Computed values

| crystal | symmetry | case | theory | εzz (z normal to the (0001) plane) [%] |
|---|---|---|---|---|
| ZrAu2Al | P63/mmc | -0.8% biaxial strain in the (0001) plane | r2SCAN | 0.834 |
| MoNi7 | P-6m2 | -1% biaxial strain in the (0001) plane | r2SCAN | 0.731 |
| LaPdCuZn | R3m | -1.5% equibiaxial strain in (0001) | r2SCAN | 1.725 |
| Zr2HfS2Se4 | P3m1 | -1.5% equibiaxial strain in (0001) | r²SCAN+rVV10 | 0.722 |
| HfW4Si3C8 | P3m1 | -1.5% equibiaxial strain in (0001) | r2SCAN | 0.971 |
| Be2BO3H | R-3c | +1.5% equibiaxial strain in (0001) | HSE06 | -1.172 |
| W2Si | P-31m | +1% equibiaxial strain in (0001) | r2SCAN | -1.215 |
| Ru3PtAl4 | R-3m | +1.5% equibiaxial strain in (0001) | r2SCAN | -0.961 |